* germanium vacancy close to the Ge(001)/GeO2 interface, 5.1 Å from interface 1 into the Ge, bonded to 4 Ge atoms: DFT-HSE06 (remark: one site in one model; not converged with the cell's size; this method missed its lab check) (0/-1) charge transition level above the Ge VBM 0.15 eV, distance of the (0/-1) trap level below EC of Ge 0.52 eV, 0/-1 trap level above the valence band edge of amorphous GeO2 3.68 eV, Ec − E(0/-1), amorphous GeO2 1.50 eV, (-1/-2) charge transition level above the Ge VBM 0.23 eV, distance of the (-1/-2) trap level below EC of Ge 0.43 eV
* amorphous 10:1:1 indium-gallium-zinc oxide, Zn atom (bonded to 4 O; 3.94 Å from the defect) at interstitial H (charge -1; as a hydroxyl; nearest metals In at 2.4 Å, In at 2.7 Å, In at 2.8 Å, Ga at 2.9 Å and In at 3.4 Å): LAK on r2SCAN geometries (remark: such values missed their lab check; a learned potential made the glass; the structure isn't a minimum in HSE06; it may ionize in a larger cell; metals trap two of the electrons, and in HSE06 such forms are almost never as stable as charge +1; includes a lasting rearrangement of the glass) ⁶⁷Zn NQCC (C_Q) 29.0 MHz
* adsorbed Co atom (Co_ad) on free-standing monolayer 1T-HfS2: DFT-HSE06 (remark: depends on the cell's size; not checked against measurements) binding energy of the free neutral atom to the sheet (positive if bound) 2.36 eV
* monoclinic Ga2O3, Zn substitutional on Ga complexed with the H interstitial, charge +1, spin 1/2, on the Ga site with 4 O at a mean 1.84 Å, about C1 symmetry, nucleus: Ga with 4 O at 1.81 to 1.91 Å, 1.91 Å from the atom with the most spin: r2SCAN on HSE06 geometries (remark: the isotropic part lacks core polarization; in a test radical the isotropic part was over 25% off the all-electron value) ⁶⁹Ga isotropic hyperfine coupling -65.6 MHz, axial hyperfine coupling constant b of ⁶⁹Ga (with A∥ = a + 2b) -1.26 MHz